Simulation summary

Within LDA, Ta4SeS (space group P4mm) is found to have a near-Fermi-level density of states (DOS, window half-width ≈ 0.2 eV) of 0.520 states/eV per atom.
Within PBEsol, the AlB2-type scandium diboride(11-20) surface (thickness t = 10.9 Å) is found to have a near-Fermi-level density of states (DOS, window half-width ≈ 0.2 eV) of 0.378 states/eV per atom.
the HfTiGe2Si2(110) surface (space group F222) (thickness t = 4.3 Å) was studied in PBE, where its near-Fermi-level density of states (DOS, window half-width ≈ 0.2 eV) equals 0.635 states/eV per atom.
the MoRu(11-20) surface (space group P-6m2) (thickness t = 8.2 Å) was studied in optB88-vdW, where its near-Fermi-level density of states (DOS, window half-width ≈ 0.2 eV) equals 0.958 states/eV per atom.
the Ag2Al3(001) surface (space group C2/m) (thickness t = 15.0 Å) was studied in RPBE, where its near-Fermi-level density of states (DOS, window half-width ≈ 0.2 eV) equals 0.401 states/eV per atom.
the TiSi2-type titanium digermanide(001) surface (thickness t = 11.0 Å) was studied in PBE, where its near-Fermi-level density of states (DOS, window half-width ≈ 0.2 eV) equals 0.755 states/eV per atom.
A two-dimensional structure of HfZrS2Te2 (space group Pm) (number of layers: 1) was studied in LDA (remark: doubtful: the k-mesh, or the interpolation on it, may be too coarse), where its near-Fermi-level density of states (DOS, window half-width ≈ 0.2 eV) equals 0.211 states/eV per atom.
The (11-20) surface of Ti2CN (space group R-3m) (6.0 Å film) was studied in r2SCAN+D3(BJ)-ATM (remark: doubtful), where its near-Fermi-level density of states (DOS, window half-width ≈ 0.2 eV) equals 0.517 states/eV per atom.
Within AM05, a (100)-oriented film of TaW (around 8 angstroms thick, outermost tantalum swapped out for titanium) is found to have a near-Fermi-level density of states (DOS, window half-width ≈ 0.2 eV) of 1.272 states/eV per atom.
the CdGePAs(11-20) surface (space group R3m) (thickness t = 6.1 Å) was studied in r2SCAN, where its near-Fermi-level density of states (DOS, window half-width ≈ 0.2 eV) equals 0.388 states/eV per atom.
The (100) surface of TaNbN2 (space group Imm2) (5.9 Å film) was studied in PBEsol, where its near-Fermi-level density of states (DOS, window half-width ≈ 0.2 eV) equals 0.627 states/eV per atom.
Within PBE, face-centered cubic palladium is found to have a near-Fermi-level density of states (DOS, window half-width ≈ 0.2 eV) of 2.114 states/eV per atom and a mean Fermi speed of 2.983 10⁵ m/s.